According to PET-OMat-S (machine-learned potential), CdBe4S2Se3 (#119) has a C44 of 45.26 GPa, a VRH Poisson's ratio of 0.262, a polycrystalline longitudinal elastic wave velocity v_l of 5.561 km s⁻¹, a transverse sound velocity v_t of the polycrystalline aggregate of 3.157 km s⁻¹ and a Debye temperature from elastic constants of 397.4 K.

At the PET-OMat-S (machine-learned potential) level, UPtPb (#189) shows a C44 of 34.65 GPa, a VRH Poisson's ratio of 0.388, a polycrystalline longitudinal elastic wave velocity v_l of 2.901 km s⁻¹, a transverse sound velocity v_t of the polycrystalline aggregate of 1.240 km s⁻¹ and a Debye temperature from elastic constants of 145.9 K.